Formula & System & Functional & Remark & Result \\
\hline
bare TiN(100) slab & tricarbonyl(trimethylenemethane)ruthenium adsorbed on a full inhibitor layer of phenylphosphonic acid (bound by PhPO3H2 → PC6H6O3* + ½ H2; 4.5 per nm²), 1.78 nm² cell & r2SCAN+rVV10 & its electronic state is in doubt & minimum C(molecule)–H(inhibitor) distance 2.64 Å; precursor Ru height above the top non-hydrogen atom of the undisturbed layer 3.3 Å; Bader net charge of the adsorbate 0.00 e \\
monoclinic HfO$_2$(001) (aminated, bridging NH$_2$: 3.8 nm⁻², bridging OH: 3.8 nm⁻²) & reaction MoO2Cl2 → MoO2Cl* + Cl*, 1.06 nm² cell, gas at 10 Pa & transition-state theory on rev-vdW-DF2//r2SCAN+rVV10 & this method missed its lab check on sticking probabilities; a lower path may exist; the product can fall back, so it assumes a further step that takes 1 s; the slab has a lower form & lg(r$_{net}$ / s⁻¹) per site, competing pathways excluded, T = 150 °C -6.1; lg(r$_{net}$ / s⁻¹) per site, competing pathways excluded, T = 250 °C -5.4; lg(r$_{net}$ / s⁻¹) per site, competing pathways excluded, T = 350 °C -6.6; lg(r$_{net}$ / s⁻¹) per site, competing pathways excluded, T = 450 °C -7.6 \\
amorphous SiO2 with 4.1 OH per nm² & reaction O-H* + Y(MeCp)3 → O-Y(MeCp)2* + MeCpH (Y(MeCp)3 = tris(methylcyclopentadienyl)yttrium), 1.45 nm² cell, gas at 10 Pa & transition-state theory on HSE06-D3(BJ)//r2SCAN+rVV10 & r2SCAN+rVV10 missed its lab check on sticking probabilities; one patch of a glass that a learned potential made; the slab has a lower form & lg(r$_{net}$ / s⁻¹) per site, competing pathways excluded, T = 150 °C 4.2; lg(r$_{net}$ / s⁻¹) per site, competing pathways excluded, T = 250 °C 4.1; lg(r$_{net}$ / s⁻¹) per site, competing pathways excluded, T = 350 °C 3.9; lg(r$_{net}$ / s⁻¹) per site, competing pathways excluded, T = 450 °C 3.4 \\
bare W(110) & reaction Hf(MeCp)2Me(OMe) → Hf(MeCp)2(OMe)* + Me* (Hf(MeCp)2Me(OMe) = methoxo(methyl)bis(methylcyclopentadienyl)hafnium) at a full inhibitor layer of butanethiol (bound by BuSH → C4H9S* + ½ H2; 6.1 per nm²), less one molecule per cell,, 1.48 nm² cell, gas at 10 Pa & transition-state theory on rev-vdW-DF2//r2SCAN+rVV10 & not checked against measurements; from a constrained structure, not a true saddle; the reference layer relaxed to a lower form; with estimated vibrations & log k (base 10, k in s⁻¹) for the surface reaction from the adsorbed state at 250 °C -46.5 \\